DFT results

cubic Pt (100)/orthorhombic MgTe2O5 (110) junction / r²SCAN+rVV10 / d_min (film–substrate) 2.08 Å / dipole-induced potential shift at the interface -0.02 eV
tetragonal ZnGeP2 (100)/orthorhombic MoO3 (100) junction / r²SCAN+rVV10 / W_sep 0.66 J m⁻² / d_min (film–substrate) 1.86 Å / dipole-induced potential shift at the interface -2.03 eV
Ge (110) covered by Pd3P / r2SCAN / interface energy per unit area 0.43 J m⁻²
cubic Yb (100)/TiO2 (112) (I41/amd) junction / r²SCAN+rVV10 (remark: this method failed a lab check: work of separation) / W_sep 2.10 J m⁻²
AlSb (110) covered by ErPt2 / r²SCAN with HSE06 band edges (remark: this method failed its lab check; 4f levels left out) / electron injection barrier 0.97 eV / hole injection barrier 0.60 eV
hexagonal Ti2AlN (0001)/tetragonal Zr3GeO8 (101) junction / r²SCAN+rVV10 (remark: this method failed a lab check: work of separation) / W_sep 3.06 J m⁻²
cubic Cu (100) on top of cubic MgSe2 (100) / r²SCAN+rVV10 with HSE06 band edges (remark: this method failed a lab check: a barrier's change between two metals on one substrate) / electron injection barrier 1.37 eV / hole injection barrier 1.29 eV
tetragonal Gd2BiO2 (001)/tetragonal Sr2TiO4 (001) junction / r²SCAN+rVV10 (remark: this method failed a lab check: work of separation) / W_sep 1.38 J m⁻²
WSSe on ZrS2 / r²SCAN+rVV10 with HSE06 band edges / conduction band step from ZrS2 to WSSe 1.628 eV
tetragonal AgGaTe2 (101)/cubic PbS (111) junction / r²SCAN+rVV10 / W_sep 0.48 J m⁻² / d_min (film–substrate) 2.45 Å / dipole-induced potential shift at the interface 1.07 eV
rhombohedral PtCoO2 (0001)/orthorhombic Ag2GeO3 (001) junction / r²SCAN+rVV10 (remark: this method failed a lab check: work of separation) / W_sep 2.96 J m⁻²
orthorhombic Ta3S2 (010)/cubic ZrW2 (110) junction / r²SCAN+rVV10 / W_sep 2.50 J m⁻² / d_min (film–substrate) 2.42 Å / ΔΦ (Ta3S2 relative to ZrW2) 0.85 eV
AlN (10-10) covered by YAu / r2SCAN / interface energy per unit area 1.54 J m⁻²
I41/a NbO2(100) on R-3m RbHoO2(0001) / r²SCAN+rVV10 / W_sep 0.38 J m⁻² / d_min (film–substrate) 2.99 Å / dipole-induced potential shift at the interface 2.34 eV
tetragonal In (110) on top of cubic In2O3 (100) / r²SCAN+rVV10 with HSE06 band edges (remark: this method failed a lab check: a barrier's change between two metals on one substrate) / electron injection barrier -0.33 eV / hole injection barrier 2.93 eV
rhombohedral Pt3Te4 (0001) on top of tetragonal InGaAs2 (112) [zincblende (110)] / r²SCAN+rVV10 with HSE06 band edges (remark: this method failed a lab check: a barrier's change between two metals on one substrate) / electron injection barrier 0.11 eV / hole injection barrier 0.45 eV
amorphous-SiO2/mostly crystalline HfO2 interface with an oxide layer of Gd and Ca in a 75:25 ratio / r2SCAN (remark: a learned potential made the glass) / threshold voltage shift ΔVth -0.670 V / thickness increase 2.467 Å / formation energy E_f per cation (crystalline oxide reference) -0.268 eV
Ru (10-11) contact to ML MoSSe (Se side down) / r²SCAN+rVV10 with HSE06 band edges (remark: this method failed a lab check: a barrier's change between two contacts, against spectra) / electron injection barrier 0.996 eV / hole injection barrier 0.951 eV
orthorhombic NiSb2 (010)/hexagonal GaS (0001) junction / r²SCAN+rVV10 / d_min (film–substrate) 3.38 Å / dipole-induced potential shift at the interface 0.19 eV
cubic NdZn (110)/trigonal Sb2Te (0001) junction / r²SCAN+rVV10 / W_sep 1.75 J m⁻² / d_min (film–substrate) 2.60 Å / ΔΦ (NdZn relative to Sb2Te) -1.06 eV
tetragonal ZrO2 (101)/cubic Rh (111) junction / r²SCAN+rVV10 (remark: this method missed its lab check) / bulk static εzz of the film material (z along the film normal) 49.9 / bulk high-frequency dielectric constant of the film material along the film normal 5.11
tetragonal ZnSnP2 (110)/tetragonal InGaP2 (112) [zincblende (110)] interface, lattice match 3 / r²SCAN+rVV10 (remark: not checked against measurements) / valence band step from InGaP2 to ZnSnP2 0.06 eV / conduction band step from InGaP2 to ZnSnP2 -0.03 eV
tetragonal Sr2ZnN2 (001)/trigonal Si3N4 (10-10) interface / r²SCAN+rVV10 with HSE06 band edges / valence band step from Si3N4 to Sr2ZnN2 2.48 eV / conduction band step from Si3N4 to Sr2ZnN2 -2.04 eV
GaN channel with a Nb0.8Si0.2O2.06N0.23 dielectric / r²SCAN with hybrid band edges (remark: a learned potential made the glass; this method failed a lab check: barrier for electrons) / conduction band offset (Nb0.8Si0.2O2.06N0.23 relative to GaN) 0.66 eV
Pm-3m ScAl3(100) on P21/c HfO2(111) / r²SCAN+rVV10 with HSE06 band edges (remark: this method failed a lab check: a barrier's change between two metals on one substrate) / electron injection barrier 1.28 eV / hole injection barrier 4.39 eV
HfO2 with a crystalline Ta3HfC4 metal gate, with 2 interfacial O atoms per nm² / r2SCAN (remark: a learned potential made the glass; this method failed its lab check) / effective gate work function φm,eff 4.759 eV
orthorhombic Co2Si (001) on top of rhombohedral ZnPtF6 (01-12) / r²SCAN+rVV10 with HSE06 band edges (remark: this method failed a lab check: a barrier's change between two metals on one substrate) / electron injection barrier 1.23 eV / hole injection barrier 3.03 eV
c-BN (001) covered by ScB2 / r2SCAN / interface energy per unit area 2.99 J m⁻²
cubic PrHg (110)/rhombohedral GeSb2Te4 (0001) junction / r²SCAN+rVV10 / d_min (film–substrate) 2.75 Å / dipole-induced potential shift at the interface -1.06 eV
P-4m2 InGaAs2(001) [zincblende (100)] on R-3m LaCuO2(01-12) / r²SCAN+rVV10 with HSE06 band edges / valence band step from LaCuO2 to InGaAs2 2.04 eV / conduction band step from LaCuO2 to InGaAs2 -1.22 eV
Fm-3m MgO(100) on Im-3m Nb(100) / r²SCAN+rVV10 (remark: an idealized interface; this method failed its lab check) / frozen-ion A/C of the interface -0.4 m²/F / ΔEOT in the optical (ion-clamped) limit -0.1 Å
Au (111)–TiO2 (100) (rutile type) interface / r²SCAN+rVV10 (remark: this method failed a lab check: a work of adhesion's change between two substrates) / W_sep 0.42 J m⁻² / Wad (capped at 2γ_metal) 0.42 J m⁻² / wetting angle 131 deg; vs measured: Au on TiO2: work of adhesion 0.54 J/m² ((110) face, solid metal particles, ultrahigh vacuum, GISAXS particle shape)